Calculated properties

[HSE06] AlCuNiZr (space group F-43m), Au-for-Cu substitution, 1 of 8 replaced (remark: doubtful: it includes the strain energy of another functional's geometry): substitution energy E_sub = 0.04 eV
[WC] NbTe4 (niobium tetratelluride) (space group C2/c), Ge-for-Nb substitution, 1 of 6 replaced (remark: doubtful: it includes the strain energy of another functional's geometry): substitution energy E_sub = 2.50 eV
[r²SCAN] spinel V2MgO4 (space group Fd-3m), Ru-for-Mg substitution, 1 of 4 replaced (remark: not the ground state; doubtful: the cells may differ in a second way, such as a distortion that only some of them made, so their differences needn't come from the stated change): substitution energy E_sub = 6.80 eV
[PBEsol] Ta2ScLuO8 (space group P2), Mo-for-Ta substitution (site 2 of 2), 1 of 4 replaced: substitution energy E_sub = 3.86 eV